Formula & Case & Theory & Remark & Result \\
\hline
Si–O bond cleavage in Si(OH)₃-OHf(OH)₃ (hafnium silicate cluster model) by OH⁻ in aqueous solution & 3 additional explicit water molecules, 1 M etchant, associative mechanism & LC-ωPBE-D3(BJ)/SMD//B3LYP-D4 & this method missed its lab check; the change with temperature is unreliable; the metal has fewer neighbors than in many solids, so may react far more easily than its film; the metal may hold too few waters; forms with a further bridge, which can be much lower, were left out & log10(k_Eyring/s⁻¹) per bond at 80 °C with 1 mol/L etchant 0.9 \\
splitting of the Ge–Ge bond of the SiGe model cluster Ge(GeH₃)(SiH₃)(OH)-GeH₃ on reaction with the F⁻ anion under aqueous conditions & reactants plus 3 explicit H2O, etchant conc. 1 M, direct non-adduct route & ωB97M-V/C-PCM//B3LYP-D4 & this method missed its lab check; the change with temperature is unreliable; ωB97M-V's barriers for Ge and SiGe are far above those from measured etch rates & log10(k_Eyring/s⁻¹) per bond at 80 °C with 1 mol/L etchant -6.9 \\
aqueous cleavage of the Si-O bond of Si(CH3)3-OSi(OH)3 (a cluster model of a silylated oxide or low-k film) by H3PO4 with H3O⁺ & direct reaction with 1 M pre-associated etchant without forming an adduct, 3 extra explicit solvent waters & PBE0-D3(BJ)/SMD//B3LYP-D4 & this method missed its lab check; the change with temperature is unreliable & log10(k_Eyring/s⁻¹) per bond at 80 °C with 1 mol/L pre-associated etchant -3.5; log10(k_Eyring/s⁻¹) per bond at 160 °C with 1 mol/L pre-associated etchant -2.3 \\
wet-chemical oxidation of the Ge-Ge bond in a Ge(GeH₃)F₂-GeH₃ cluster representing germanium by aqueous PAA (peracetic acid) & stepwise oxidation mechanism, 3 additional explicit waters, etchant concentration 1 mol/L & LC-ωPBE-D3(BJ)/SMD//B3LYP-D4 & this method missed its lab check; the change with temperature is unreliable; ωB97M-V's barriers for Ge and SiGe are far above those from measured etch rates & log10(k_Eyring/s⁻¹) per bond at 80 °C with 1 mol/L etchant -8.2 \\
the aqueous cleavage of the Ti-O bond of Ti(OH)3-OTi(OH)3 (a cluster model of TiO2) by H2SO4 & 3 further explicit waters, etchant at 1 mol/L, its parts already together, a path on which the metal first binds the new group & LC-ωPBE-D3(BJ)/SMD//B3LYP-D4 & this method missed its lab check; the change with temperature is unreliable; a lower path may exist; the metal has fewer neighbors than in many solids, so may react far more easily than its film; the metal may hold too few waters; ωB97M-V's barriers on metals are below measured ones; forms with a further bridge, which can be much lower, were left out & log10(k_Eyring/s⁻¹) per bond at 80 °C with 1 mol/L pre-associated etchant 7.2; log10(k_Eyring/s⁻¹) per bond at 160 °C with 1 mol/L pre-associated etchant 6.6 \\
low-k OSG hydrolysis in water with H₃PO₄ assisting (cluster Si(CH₃)₃-OSiH₃, Si-O bond broken) & reactants plus 3 explicit H2O, etchant conc. 1 M, direct non-adduct route & ωB97M-V/C-PCM//B3LYP-D4 & this method missed its lab check; the change with temperature is unreliable & log10(k_Eyring/s⁻¹) per bond at 80 °C with 1 mol/L etchant -5.1; log10(k_Eyring/s⁻¹) per bond at 160 °C with 1 mol/L etchant -3.6 \\
the aqueous cleavage of the Ga-P bond of Ga(OH)2(H2O)-PH2 (a cluster model of GaP) by acid hydrolysis with H3O⁺ & 2 further explicit waters, etchant at 1 mol/L, hydrolysis & ωB97M-V/C-PCM//B3LYP-D4 & this method missed its lab check; the change with temperature is unreliable; the metal has fewer neighbors than in many solids, so may react far more easily than its film; the metal may hold too few waters; ωB97M-V's barriers on metals are below measured ones & log10(k_Eyring/s⁻¹) per bond at 80 °C with 1 mol/L etchant 2.1; log10(k_Eyring/s⁻¹) per bond at 160 °C with 1 mol/L etchant 4.0 \\
cleavage of the Si–H bond in the silicon cluster model SiH(SiH₃)₂–H by NH₃ in aqueous solution & reactants plus 3 explicit H2O, etchant conc. 1 M, direct non-adduct route & PBE0-D3(BJ)/SMD//B3LYP-D4 & this method missed its lab check; the change with temperature is unreliable; rough, as its top isn't a saddle & log10(k_Eyring/s⁻¹) per bond at 80 °C with 1 mol/L etchant -11.8 \\
the aqueous cleavage of the Si-N bond of Si(NH2)3-NHSiH3 (a cluster model of silicon nitride) by water (helped by NH3) & 3 further explicit waters, etchant at 1 mol/L, associative path & PBE0-D3(BJ)/SMD//B3LYP-D4 & this method missed its lab check; the change with temperature is unreliable; ωB97M-V's Si-N barriers are far below those from measured etch rates & log10(k_Eyring/s⁻¹) per bond at 80 °C with 1 mol/L etchant 2.4 \\
the aqueous cleavage of the Si-O bond of Si(OPO(OH)2)(OSiH3)2-OSiH3 (a cluster model of SiO2) by H3PO4 & 3 further explicit waters, etchant at 1 mol/L, associative path & r2SCAN-D4/SMD//B3LYP-D4 & this method missed its lab check; the change with temperature is unreliable & log10(k_Eyring/s⁻¹) per bond at 80 °C with 1 mol/L etchant 5.4; log10(k_Eyring/s⁻¹) per bond at 160 °C with 1 mol/L etchant 5.4 \\
breaking of the Si-O bond in a cluster model of SiO₂, Si(OSiH₃)(OH)₂-OSiH₃, by HF with H₃O⁺ participation in the aqueous phase & associative mechanism, 3 additional explicit waters, preformed etchant complex at 1 mol/L & PBE0-D3(BJ)/SMD//B3LYP-D4 & this method missed its lab check; the change with temperature is unreliable & log10(k_Eyring/s⁻¹) per bond at 80 °C with 1 mol/L pre-associated etchant 0.3 \\
OH⁻-induced Si–O scission of Si(NH₂)(OH)₂-OSiH₃ (SiON cluster model) in water & 3 additional explicit water molecules, 1 M etchant, associative mechanism & ωB97M-V/C-PCM//B3LYP-D4 & this method missed its lab check; the change with temperature is unreliable & log10(k_Eyring/s⁻¹) per bond at 80 °C with 1 mol/L etchant 5.7 \\
Si–Si hydrolysis of SiH₂(SiH₃)-SiH₃ (silicon cluster model, aqueous, NH₃-assisted) & 3 additional explicit water molecules, 1 M etchant, associative mechanism & LC-ωPBE-D3(BJ)/SMD//B3LYP-D4 & this method missed its lab check; the change with temperature is unreliable & log10(k_Eyring/s⁻¹) per bond at 80 °C with 1 mol/L etchant -2.4 \\
Ge-Ge bond breaking in GeH(SiH₃)₂-GeH₃ (cluster model of SiGe, etchant: HF, solvent: water) & reactants plus 3 explicit H2O, etchant conc. 1 M, direct non-adduct route & ωB97M-V/C-PCM//B3LYP-D4 & this method missed its lab check; the change with temperature is unreliable; ωB97M-V's barriers for Ge and SiGe are far above those from measured etch rates & log10(k_Eyring/s⁻¹) per bond at 80 °C with 1 mol/L etchant -14.9 \\
In–O bond cleavage in In(OH)F(H₂O)-OIn(OH)₂(H₂O) (a cluster model of In₂O₃) by OH⁻ in aqueous solution & explicit solvation by 3 extra waters, 1 molar etchant, hydrolytic mechanism & r2SCAN-D4/SMD//B3LYP-D4 & this method missed its lab check; the change with temperature is unreliable; the metal has fewer neighbors than in many solids, so may react far more easily than its film; the metal may hold too few waters; ωB97M-V's barriers on metals are below measured ones; forms with a further bridge, which can be much lower, were left out & log10(k_Eyring/s⁻¹) per bond at 80 °C with 1 mol/L etchant 8.3 \\
low-k OSG hydrolysis in water with H₃PO₄ assisting (cluster Si(CH₃)(OH)₂-OSi(OH)₃, Si-O bond broken) & reactants plus 3 explicit H2O, etchant conc. 1 M, direct non-adduct route & ωB97M-V/C-PCM//B3LYP-D4 & this method missed its lab check; the change with temperature is unreliable & log10(k_Eyring/s⁻¹) per bond at 80 °C with 1 mol/L etchant -2.3; log10(k_Eyring/s⁻¹) per bond at 160 °C with 1 mol/L etchant -1.8 \\
aqueous cleavage of the Si-O bond of Si(OSi(OH)3)F2-OSi(OH)3 (a cluster model of SiO2) by HF & 3 additional explicit water molecules, 1 M etchant, associative mechanism & PBE0-D3(BJ)/SMD//B3LYP-D4 & this method missed its lab check; the change with temperature is unreliable & log10(k_Eyring/s⁻¹) per bond at 80 °C with 1 mol/L etchant 5.9 \\
the aqueous cleavage of the Ge-O bond of GeCl2(OH)-OGeH3 (a cluster model of GeO2) by water & 3 further explicit waters, in pure water, associative path & LC-ωPBE-D3(BJ)/SMD//B3LYP-D4 & this method missed its lab check; the change with temperature is unreliable & log10 k (Eyring, per bond, k in s⁻¹, 80 °C, pure water) 6.6; log10 k (Eyring, per bond, k in s⁻¹, 160 °C, pure water) 6.3 \\
the aqueous cleavage of the Si-O bond of Si(OSiH3)2F-OSiH3 (a cluster model of SiO2) by OH⁻ with N(CH3)4⁺ & 3 further explicit waters, etchant at 1 mol/L, its parts already together, associative path & LC-ωPBE-D3(BJ)/SMD//B3LYP-D4 & this method missed its lab check; the change with temperature is unreliable & log10(k_Eyring/s⁻¹) per bond at 80 °C with 1 mol/L pre-associated etchant 5.0 \\
the aqueous oxidation of the Si-Si bond of SiH2(OH)-Si(SiH3)3 (a cluster model of silicon) by peracetic acid & 3 further explicit waters, etchant at 1 mol/L, multistep oxidation & r2SCAN-D4/SMD//B3LYP-D4 & this method missed its lab check; the change with temperature is unreliable & log10(k_Eyring/s⁻¹) per bond at 80 °C with 1 mol/L etchant 3.3 \\
the aqueous oxidation of the Si-Si bond of Si(SiH3)F2-SiH3 (a cluster model of silicon) by H2O2 with NH3 & 3 further explicit waters, etchant at 1 mol/L, its parts already together, multistep oxidation & ωB97M-V/C-PCM//B3LYP-D4 & this method missed its lab check; the change with temperature is unreliable & log10(k_Eyring/s⁻¹) per bond at 80 °C with 1 mol/L pre-associated etchant 7.1 \\
breaking of the Si-N bond by OH⁻(aq) in SiN_x modeled as the cluster Si(NH₂)₃-N(SiH₃)₂ & 3 additional explicit water molecules, 1 M etchant, associative mechanism & LC-ωPBE-D3(BJ)/SMD//B3LYP-D4 & this method missed its lab check; the change with temperature is unreliable; ωB97M-V's Si-N barriers are far below those from measured etch rates & log10(k_Eyring/s⁻¹) per bond at 80 °C with 1 mol/L etchant 1.2 \\
solution-phase Si-Si bond oxidation of SiH₂(OH)-SiH₂OH (Si cluster model, oxidizer: H₂O₂, solvent: water) & stepwise oxidation mechanism, 3 additional explicit waters, etchant concentration 1 mol/L & LC-ωPBE-D3(BJ)/SMD//B3LYP-D4 & this method missed its lab check; the change with temperature is unreliable & log10(k_Eyring/s⁻¹) per bond at 80 °C with 1 mol/L etchant -4.9 \\
reaction of H₃O⁺(aq) with the Ga₂O₃ model cluster GaF₂(H₂O)-OGa(OH)₂(H₂O) that hydrolyzes the Ga–O bond & explicit solvation by 3 extra waters, 1 molar etchant, hydrolytic mechanism & PBE0-D3(BJ)/SMD//B3LYP-D4 & this method missed its lab check; the change with temperature is unreliable; the metal has fewer neighbors than in many solids, so may react far more easily than its film; the metal may hold too few waters; ωB97M-V's barriers on metals are below measured ones; forms with a further bridge, which can be much lower, were left out & log10(k_Eyring/s⁻¹) per bond at 80 °C with 1 mol/L etchant 7.9; log10(k_Eyring/s⁻¹) per bond at 160 °C with 1 mol/L etchant 6.9 \\